Computed values

At the r²SCAN-D4//PBE0-D3(BJ) level, the gas-phase reaction SnCp2 + H2O → SnCp(OH) + CpH (remark: not checked against measurements; the barrier from the reactants' complex may be much higher) shows an activation enthalpy at 298 K (one step, from separated reactants) of 24.2 kJ/mol.
According to transition-state theory on rev-vdW-DF2//r²SCAN+rVV10, the reaction MoOF4 → MoF4* + O* at a full inhibitor layer of butanethiol (bound by BuSH → C4H9S* + ½ H2; 5.9 per nm²), less one molecule per cell, on bare Mo(110) (1.54 nm² cell, gas at 10 Pa) (remark: not checked against measurements; from a constrained structure, not a true saddle; the adsorbed precursor is ionized, so this holds only at about one per cell; the inhibitors move aside, over an unknown barrier; the rate leaves out the wait in a deeper state, so may be far too fast; the top may be a constrained point on the way into the layer; with estimated vibrations) has a Arrhenius activation energy of the reaction from the adsorbed state (400 °C) of 0.35 eV and a log10 of the rate constant of the reaction from the adsorbed state in s⁻¹ (400 °C) of 9.6.
At the r²SCAN+rVV10 level, the reaction [C4H10O2Si]H* + MoO2Cl2 → [C4H10O2Si]MoO2Cl* + HCl at a full inhibitor layer of butyltrihydroxysilane (bound by Si(nBu)(OH)3 + H* → SiC4H11O2* + H2O; 2.8 per nm²), less one molecule per cell, on a-SiO$_2$ with an OH site density of 4.1 sites/nm² (1.45 nm² cell) (remark: not checked against measurements; one patch of a glass that a learned potential made; the separated products may be too high; the slab has a lower form) shows a reaction energy (from the separated reactants to the separated products) of -0.29 eV.
At the HSE06 on r²SCAN geometries level, an O atom (bonded to 1 In and 3 Zn; 3.98 Å from the defect) at interstitial H (charge -1; as H on metal; nearest metals Zn at 1.7 Å, In at 2.0 Å, Zn at 3.0 Å, In at 3.0 Å and Zn at 3.5 Å) in amorphous InGaZnO_x (In/Ga/Zn molar ratio 2/1/3) (remark: such values missed their lab check; a learned potential made the glass; usually not the lowest form at this charge) shows a quadrupole coupling C_Q of ¹⁷O of 3.14 MHz.
According to r²SCAN+rVV10, one Ne atom in amorphous hydrogenated silicon carbonitride (a-SiCN:H) containing 39 at.% hydrogen (Si$_{36}$N$_{22}$C$_{28}$H$_{54}$ model) (at one cell's bottleneck, in a ring of 12 Si, 5 C and 7 N atoms, centred 1.75 Å from the nearest atom of the undisturbed glass, closest contact Ne to H 2.01 Å) (remark: not checked against measurements; the glass is a bond-switching model) has a barrier to permeation (highest point of the easiest path through the glass, relative to the free gas) of 0.66 eV, a barrier to diffusion (highest point of the easiest path through the glass, relative to the lowest site) of 0.79 eV and a zero-point correction to the barrier to permeation of 0.03 eV.
According to B3LYP-D4/C-PCM with no outer waters, the neutral complex [Cu(C$_6$H$_6$O$_7$)(H$_2$O)$_3$] in water (octahedral, doublet, ligand bound by 1 alcohol OH and 2 carboxyl O, protonated at carboxyl O and coordinated alcohol O; ligand, in any protonation state: citrate) has a O-H bond length of the most positive H of 0.972 Å, a zero-point energy of 534.7 kJ/mol and a coordination number of Cu of 6.
According to PBEsol, the band of the bend of OH bonded to two Hf (the higher in wavenumber of 2 such; one mode per cell) at the reacting site before the step OH* + aniline → NHPh* + H2O on hydroxylated monoclinic HfO2(-111), with 2.3 terminal OH and 2.3 bridging OH per nm² (1.3 nm² cell) (remark: such values missed their lab check in r2SCAN+rVV10) has a harmonic wavenumber of 1147 cm-1.
At the rev-vdW-DF2 level, Mo((CH3)3CNH2)((CH3)3CN)(NH) adsorbed on Mo/N-terminated β-Mo2N(001) shows a net Bader charge on the adsorbate of -0.49 e, a work function change on adsorption (one adsorbate per 1.62 nm²) of -1.08 eV and a highest harmonic wavenumber of the adsorbate of 3355 cm-1.